We ran rev-vdW-DF2 on an ordered monolayer of the phosphonic acid C18H39O3P (R-PO(OH)2 → RPO3* + H2, R = octadecyl) on bare Rh(111) (remark: not checked against measurements; a small difference, which magnifies errors) and found that its reaction energy ΔEr per molecule inserted into the monolayer (from 3.22 to 4.02 molecules/nm², negative if downhill) is -2.6 eV and its reaction energy ΔEr per molecule inserted into the monolayer (from 4.02 to 4.60 molecules/nm², negative if downhill) is -1.8 eV.
We ran LDA on Ti-substituted Hf0.5Zr0.5O2 (monoclinic, P21/c) with a Ti cation fraction of 12.5% (clamped to the polar phase's (001) plane at -2% biaxial strain, in its own lowest orientation, one quasi-random Hf14Zr14Ti4O64 cell) (remark: not checked against measurements) and found that its average low-frequency dielectric constant at constant strain is 19.5, its out-of-plane static dielectric constant (constant strain, long axis parallel to the film normal, twofold axis perpendicular to it) is 15.9, its average ion-clamped dielectric constant ε∞ is 5.46, its smallest eigenvalue of the static εr tensor at zero strain change is 15.6, its median principal value of the static relative permittivity tensor, constant strain is 21.0 and its largest principal static dielectric constant at fixed strain is 22.0.